Q: What does DFT (r2SCAN) give for the scandium iron silicide ScFe$_{2}$Si$_{2}$ [I4/mmm]?
A: The largest atomic moment is 2.50 μB, the magnetisation is 0.79 T, the size of the spin polarisation at Fermi level is 7 % and the lead of parallel spins over the best other order is 23 meV per magnetic atom.

Task: estimate the DFT (r2SCAN) result for the strontium gallium oxide Sr$_{3}$Ga$_{2}$O$_{6}$ [I4/mmm].
Answer: bulk modulus 126 GPa

Q: What does DFT (r2SCAN) give for the (210) surface plane of MnOs intermetallic [Pm-3m]?
A: The work function is 4.36 eV.

Task: estimate the hybrid DFT (HSE06) result for CdGaSbTe [Pmn2$_{1}$].
Answer: calculated least direct gap 0.94 eV, density 5.61 g/cm³ and energy above competing phases 34 meV/atom

Q: What does DFT (r2SCAN) give for GdGaSn2 [P4/mmm]?
A: The shear modulus is 33 GPa and the Young's modulus is 86 GPa.

Q: What does r2SCAN+rVV10 give for the calcium bismuth fluoride Ca$_{2}$BiF [P2$_{1}$/c]?
A: The calculated band gap is 1.48 eV.

Task: estimate the DD-RSH-CAM result for Al$_{2}$SiS [I-42d].
Answer: calculated excess of the least direct gap over the band gap by DD-RSH-CAM 0.39 eV

Q: What does DFT (r2SCAN) give for Mg$_{2}$Pd$_{5}$ intermetallic [C2/c]?
A: The density is 9.00 g/cm³, the energy above competing phases is 29 meV/atom, the cohesive energy is 3.91 eV/atom and the states at Fermi level is 0.35 per eV per atom.

Q: What does r2SCAN+rVV10 give for the (110) surface of MgCd2ZnTe4 [I-4]?
A: The surface energy is 0.41 J/m².

Q: What does the RPA on formation and cohesion (on r2SCAN's orbitals) give for delafossite CuGaO2 [R-3m]?
A: The formation energy by the RPA is -1.57 eV per atom and the cohesive energy by the RPA is 4.30 eV per atom.

Task: estimate the DFT (r2SCAN) result for Sc$_{2}$TeS [R3m].
Answer: volume 21.1 Å³ per atom

Q: What does r2SCAN+rVV10 give for BaSCl [Immm]?
A: The magnetic moment is 0.00 μB per atom.